surface reaction CH₂OH_ads → CH₂_ads + OH_ads over Ir(211)
functional: r2SCAN+rVV10//rev-vdW-DF2
remark: the same calculation in rev-vdW-DF2 missed its lab check
activation barrier from the adsorbed reactant: 0.57 eV

the reaction SiH3OC(CH3)(CHC(CH3)(O))* → SiH2OC(CH3)(CHC(CH3)(O))* + H* on Rh(111)
functional: r2SCAN+rVV10//rev-vdW-DF2
remark: the same calculation in rev-vdW-DF2 missed its lab check; a lower, chelated state may have been missed; the path may rise further; the barrier may be far too high, as the path may not begin at the reactant's lowest pose; it probably has a faster way to split; only an estimate, as no saddle converged; the slab's lower magnetic state isn't used; a reactant or product has no intact minimum; further bonds break past the saddle
activation barrier from the adsorbed reactant: 1.24 eV

reaction Mo((CH3)3CN)2(N(CH3)2)2* → Mo((CH3)3CN)2(CH3NCH2)(N(CH3)2)* + H* on Mo(110) precovered with 3.4 N(CH3)2 per nm², slab cell with a surface area of 1.75 nm²
functional: optB88-vdW//rev-vdW-DF2
remark: the same calculation in rev-vdW-DF2 missed its lab check on clean surfaces' barriers; the layer rearranges into a higher form than its reference, and a lower one may exist
activation barrier from the adsorbed reactant: 1.26 eV
energy of the transition state relative to the gas-phase reactant: 0.35 eV

dissociation of adsorbed CH₂C(CH₂)CH₂O into adsorbed trimethylenemethane and O on Ru(0001), tmm: trimethylenemethane
functional: RPBE//rev-vdW-DF2
activation barrier from the adsorbed reactant: 0.68 eV

CH₂CH* → CH₂C* + H* on the Si-terminated tetragonal WSi₂(112) surface
functional: rev-vdW-DF2
remark: this method missed its lab check; the barrier may be too low, as DFT didn't follow the whole path
activation barrier from the adsorbed reactant: 0.99 eV

the reaction MoO(OH)* → MoO* + OH* on Si-terminated hexagonal MoSi2(10-11)
functional: r2SCAN+rVV10//rev-vdW-DF2
remark: the same calculation in rev-vdW-DF2 missed its lab check; the barrier may be far too high, as the path may not begin at the reactant's lowest pose
activation barrier from the adsorbed reactant: 1.09 eV

*CH₄ → *CH₃ + *H on C54-TiSi₂(111) (Si-terminated)
functional: r2SCAN+rVV10//rev-vdW-DF2
remark: the same calculation in rev-vdW-DF2 missed its lab check
activation barrier from the adsorbed reactant: 1.44 eV
energy of the transition state relative to the gas-phase reactant: 1.31 eV

SiHCH₃* → SiCH₃* + H* on Ru/Si-terminated RuSi(110) with the CsCl structure
functional: r2SCAN+rVV10//rev-vdW-DF2
remark: the same calculation in rev-vdW-DF2 missed its lab check
activation barrier from the adsorbed reactant: 0.45 eV

the reaction Al(C2H5)2(hfac)* → Al(C2H5)2* + hfac* on Al-terminated θ-CuAl2(001), hfac: hexafluoroacetylacetonate
functional: optB88-vdW//rev-vdW-DF2
remark: the same calculation in rev-vdW-DF2 missed its lab check; the barrier may be too low, as DFT didn't follow the whole path; DFT didn't follow the whole path
activation barrier from the adsorbed reactant: 1.25 eV
energy of the transition state relative to the gas-phase reactant: -1.57 eV

Al(CH₂CHCH₂)(CH₃)₂* → Al(CH₂CHCH₂)(CH₃)* + CH₃* on Al/Ir-terminated IrAl(110)
functional: rev-vdW-DF2
remark: this method missed its lab check; close to its periodic image, so may depend on the cell's size
activation barrier from the adsorbed reactant: 0.36 eV
energy of the transition state relative to the gas-phase reactant: -2.46 eV

fragmentation of surface-bound Mo(NH₃)Cl₅ into surface-bound MoCl₅ and NH₃ on the (001) face of beta-Mo₂N terminated by molybdenum and nitrogen
functional: optB88-vdW//rev-vdW-DF2
remark: the same calculation in rev-vdW-DF2 missed its lab check; only an estimate, as no saddle converged
activation barrier from the adsorbed reactant: 0.51 eV